Computed values

crystal; space group; theory; density [g/cc]; ⟨d_NN⟩ [angstrom]; avg. distance from Ga to its 5 NNs [angstrom]; avg. distance from Al to its 5 NNs [angstrom]
Y-Rh-Al-Ga compound YRh2AlGa; Fmm2; r2SCAN; 7.348; 2.580; 2.471; 2.437